[r²SCAN] orthorhombic TiCuKS3 (#63): formation energy = -1.29 eV per atom
[r²SCAN+U] orthorhombic V2NbFeO8 (#71): formation energy = -2.43 eV per atom
[PBE0] orthorhombic K2C3O4F6 (#58): formation energy = -1.92 eV per atom
[r²SCAN] monoclinic Bi3PtRhTe (#4): formation energy = -0.31 eV per atom
[r²SCAN+rVV10] MnZrN (P4/mmm): formation energy = -1.31 eV per atom
[r²SCAN] monoclinic VPN3 (#15): formation energy = -0.72 eV per atom
[HSEsol] double perovskite InCs2SbBr6: formation energy = -1.22 eV per atom
[r²SCAN+rVV10] orthorhombic ordered ZrI0.5Br1.5 (#31): formation energy = -1.38 eV per atom
[r²SCAN] monoclinic Ga2NaH7 (#5): formation energy = -0.05 eV per atom
[r²SCAN] Eu(NH2)2 (I41/amd): formation energy = -0.62 eV per atom
[r²SCAN] Lu2MgGe2 (P4/mbm): formation energy = -0.79 eV per atom
[r²SCAN] orthorhombic CuRbS (#63), non-spin-polarized: formation energy = -0.88 eV per atom
[r²SCAN+rVV10] monoclinic Pb2TlKS3 (#12): formation energy = -0.72 eV per atom
[r²SCAN] tetragonal Zn2Rh4CsP2 (#123): formation energy = -0.63 eV per atom
[r²SCAN+U] NaNi2InF8 (C2/m): formation energy = -2.54 eV per atom
[r²SCAN] trigonal Sc9Ni2Te8 (#164): formation energy = -1.18 eV per atom